Computed values

amorphous SiO₂ surface with 4.1 OH groups per nm², band of the O-H stretch of weakly hydrogen-bonded OH bonded to Si (3 modes per cell) at the reacting site after the step O-H* + HfCl4 → O-HfCl3* + HCl, 1.5 nm² cell | r2SCAN+rVV10 (remark: such values missed their lab check in r2SCAN+rVV10; one small patch, and a learned potential made the glass; the product may have lower forms) | intensity-weighted band centre (harmonic): 3738 cm^-1 | harmonic band position after H → D exchange: 2722 cm^-1
otherwise H-covered Si(001)-2×1, band of the symmetric Si-H stretch of SiH2 bonded to Cl and Ge (one mode per cell) at the reacting site after the step SiH2Cl2(g) → SiH2Cl* + Cl* (at the two atoms of one dimer (bare Si and bare Ge)), 2.4 nm² cell | rev-vdW-DF2 (remark: the product may have lower forms) | ν̃_harm: 2122 cm^-1